First-principles data

Within optB88-vdW, ordered Ti₂Sn₀.₅Si₀.₅N in P-6m2 is found to have a near-Fermi-level density of states (DOS, window half-width ≈ 0.4 eV) of 0.585 states/eV per atom.
ordered Ba₀.₅Sr₁.₅CuSi₂O₇ in Cm was studied in r2SCAN0, where its maximum local spin moment equals 0.823 Bohr magnetons and its mixing energy relative to Ba₂CuSi₂O₇ and Sr₂CuSi₂O₇ in the P-421m structure equals -0.105 meV per atom.
A neutral missing Ge atom (next to 2 Ge and 2 Si) in ordered Ge₀.₄Si₀.₆ in I-4m2 (50-atom cell) was studied in SCAN+rVV10, where its computed energy of the lowest unoccupied state relative to the highest occupied state equals 0.000 eV.
Within HSE, a substitutional Sn impurity at the Ti site in TiBr₂I in Cmcm (1 in 8) (remark: doubtful: the cells may be in different spin or electronic states, so their differences needn't come from the stated change) is found to have a cell spin magnetic moment of 3 Bohr magnetons and a maximum local spin moment of 0.925 Bohr magnetons.
Within r²SCAN, the (100) facet of YPd₃Au₄ in I4/mmm (10.2 Å film) is found to have a surface formation energy of 1.21 J/m^2.
Within LDA, Ba3AsPS8 in P3m1 (remark: doubtful: it includes the strain energy of another functional's geometry) is found to have a mixing energy relative to Ba₃P₂S₈ and Ba₃As₂S₈ in the P-3m1 structure of 1.998 meV per atom.
A neutral missing Ge atom (site 4 of 4) in ordered GeS₀.₂₅Se₀.₇₅ in Pc (32-atom cell) was studied in r2SCAN+rVV10, where its avg. 1NN radial relaxation around the defect (+ outward, − inward) equals 0.036 angstrom and its maximum host-atom displacement equals 0.654 angstrom.
The (110) surface of Ir4Zn5 in I4/mmm (5.6 Å film) was studied in r²SCAN, where its average nearest-neighbor distance ⟨dNN⟩ equals 2.578 angstrom, its film thickness measured between the outermost atomic centers equals 4.392 angstrom and its shortest interatomic distance d_min equals 2.522 angstrom.
Within PET-OMAD-S (machine-learned potential), the (001) facet of YMoN₃ in C2/c (11.5 Å film) is found to have a surface formation energy of 1.45 J/m^2.
Within HSE, the (110) facet of BaScAgS₂Se in Cmcm (7.7 Å film) is found to have a computed lowest direct band-gap energy E_dir of 2.899 eV.
Within r²SCAN, a neutral Fe vacancy (next to 2 Fe, 8 Ni and 2 Pt) in Fe3PtNi4 in I4/mmm (32-atom cell) is found to have a near-Fermi-level density of states (DOS, window half-width ≈ 0.4 eV) of 0.571 states/eV per atom, a spin polarization around the Fermi energy of -51.41 %, a cell spin magnetic moment of 47.17 Bohr magnetons and a maximum local spin moment of 3.245 Bohr magnetons.
Within MACE-MPA-0 (machine-learned potential), the (100) facet of YPd₅Al₂ in I4/mmm (4.1 Å film) is found to have a surface formation energy of 1.34 J/m^2.
A neutral missing Ga atom (site 1 of 2) in ScInGaN₃ in P3m1 (36-atom cell) was studied in DD-r2SCANH, where its computed width of the largest electronic gap close to EF equals 0.889 eV, its computed energy of the lowest unoccupied state relative to the highest occupied state equals 0.889 eV, its cell spin magnetic moment equals 3 Bohr magnetons and its maximum local spin moment equals 0.686 Bohr magnetons.
The (100) facet of uranium oxysulphide (UOS) in P4/nmm (3.7 Å film) was studied in r²SCAN (remark: doubtful), where its near-Fermi-level density of states (DOS, window half-width ≈ 0.2 eV) equals 0.454 states/eV per atom and its spin polarization around the Fermi energy equals 100 %.
Within DSH, a neutral missing Zn atom (site 4 of 5) in ordered Cd₀.₅Zn₀.₅S₀.₈Se₀.₂ in Cm (40-atom cell) (remark: doubtful: the moment doesn't fit the electron count, so bands are partly filled on this k-mesh) is found to have a computed width of the largest electronic gap close to EF of 1.852 eV, a computed energy of the lowest unoccupied state relative to the highest occupied state of 0.000 eV, a cell spin magnetic moment of 0.992 Bohr magnetons and a maximum local spin moment of 0.321 Bohr magnetons.
ordered CdSnAs₀.₅P₁.₅ in Fmm2 was studied in r²SCAN (remark: doubtful: the gap is so narrow that the bands may be crossed or inverted), where its computed Eg equals 0.05 eV.
Within r2SCAN+rVV10, MgMn₂F₆ in R-3 is found to have a magnetic moment per atom of 1.11 Bohr magnetons per atom.
Within r²SCAN, the (11-20) facet of ordered Ga₀.₆Al₀.₄P₀.₄Sb₀.₆ in R3m (4.1 Å film) is found to have an average nearest-neighbor distance ⟨dNN⟩ of 2.420 angstrom, a film thickness measured between the outermost atomic centers of 2.971 angstrom and a shortest interatomic distance d_min of 2.289 angstrom.
A neutral missing Mg atom (13-fold site) in Mg₂Ga in P31m (54-atom cell, Ga-rich) was studied in r²SCAN, where its E_form equals 0.76 eV.
ordered MoReS₂.₅Se₁.₅ in Pm was studied in r2SCAN+rVV10+SOC (remark: doubtful: it includes the strain energy of another functional's geometry), where its enthalpy of formation equals -0.64 eV atom⁻¹.
Within r²SCAN, the (010) facet of AgCu₅ in Cmmm (5.5 Å film) is found to have a near-Fermi-level density of states (DOS, window half-width ≈ 0.2 eV) of 0.342 states/eV per atom.
Within r²SCAN, the (11-20) surface of Sc3HfPd4 in R-3m (9.3 Å film) is found to have an average nearest-neighbor distance ⟨dNN⟩ of 2.708 angstrom, a film thickness measured between the outermost atomic centers of 7.180 angstrom and a shortest interatomic distance d_min of 2.674 angstrom.
A substitutional vanadium impurity at the Si site in fluorite-type nickel disilicide (2.5% V) was studied in r²SCAN, where its lattice parameter along the a axis equals 5.386 angstrom, its mean dopant–neighbour distance over the 4 closest atoms equals 2.462 angstrom and its relative change in mean atomic volume equals 0.138 %.
A neutral Pb vacancy (site 1 of 3) in Pb4SSe3 in Pmm2 (32-atom cell) was studied in HSE (remark: doubtful), where its cell spin magnetic moment equals 0.000 Bohr magnetons.